Simulation summary

Formula & System & Theory & Total intrinsic atomic orbital charge on the outer waters [e] \\
\hline
aqueous [Cu(CN)₂(H₂O)₂]⁻ ion & seesaw, singlet, ligand bound by 2 C; ligand, in any protonation state: cyanide & ωB97M-V/SMD//B3LYP-D4 with 12 explicit outer waters & -0.14 \\
[TaO(C₆H₅O₇)(OH)₂]²⁻(aq) & octahedral, singlet, ligand bound by 1 alcohol O and 2 carboxyl O, protonated at carboxyl O; ligand, in any protonation state: citrate & ωB97M-V/SMD//B3LYP-D4 with 12 explicit outer waters & -0.49 \\
aqueous [Mn(C2H4NO2)(OH)(H2O)3] & octahedral, sextet, ligand bound by 1 amine N and 1 carboxyl O; ligand, in any protonation state: glycinate & ωB97M-V/SMD//B3LYP-D4 with 12 explicit outer waters & -0.17 \\
aqueous [Cd(C6H5O2)(H2O)4]⁺ & octahedral, singlet, ligand bound by 1 phenolic O and 1 phenolic OH, protonated at coordinated phenolic O; ligand, in any protonation state: catecholate & ωB97M-V/SMD//B3LYP-D4 with 12 explicit outer waters & 0.25 \\